A (1 0 1) slab of NdZnAsO (space group P4/nmm) (t_film = 3.6 Å) was studied in GGA-PBEsol, where its electron affinity equals 3.72 eV. Within SevenNet-0 (machine-learned potential), the (10-10) surface of Mn3Cu4Ge2 (space group P-62m) (17.9 Å film) is found to have a surface energy of 1.01 J/m². intermetallic AgPtCu10 (space group I4/mmm) was studied in r2SCAN+SOC, where its volume equals 12.3 Å³ per atom. MgLaPd2Ge2 (magnesium lanthanum palladium germanide) (space group P-3m1) was studied in GGA-PBEsol, where its bulk modulus equals 102 GPa. Within rMS-RPBEl, the (110) surface of LaSc5Rh4 (space group P4/mmm) (9.1 Å film) (remark: doubtful: it includes the strain energy of another functional's geometry) is found to have a surface energy of 1.36 J/m². A (1 1 0) slab of KBaHgSb (potassium barium mercury antimonide) (space group F-43m) (t_film = 8.7 Å) was studied in r²SCAN, where its calculated band gap equals 0.69 eV. Within r²SCAN, intermetallic Co2Ni7PtPd2 (space group I4mm) is found to have a net moment of 0.86 μB per atom. A (10-10) slab of intermetallic Mg2YPd4Al (space group R-3m) (t_film = 3.9 Å) was studied in HSE (remark: doubtful: it includes the strain energy of another functional's geometry), where its surface energy equals 1.26 J/m². A (10-10) slab of Ti3Ni3Ge2Si (space group P-62m) (t_film = 21.3 Å) was studied in GGA-PBEsol, where its work function equals 3.81 eV. A (10-11) slab of intermetallic RhPt (space group R-3m) (t_film = 9.4 Å) was studied in r²SCAN, where its density of states within about 0.2 eV of the Fermi level equals 1.708 states/eV per atom. Within GGA-PBEsol, the neutral Sb_i defect in half-Heusler MgCuSb (supercell of 24 atoms) (remark: doubtful: a label or description may not fit the structure that was computed) is found to have a density of states within about 0.4 eV of the Fermi level of 0.264 states/eV per atom. Within r²SCAN, the neutral In_i defect in InGaBP3 (space group Imm2) (pure-element reservoirs, 30-atom supercell) (remark: doubtful: the cell, or its vacuum, may be too small for this result) is found to have a defect formation energy of 1.61 eV.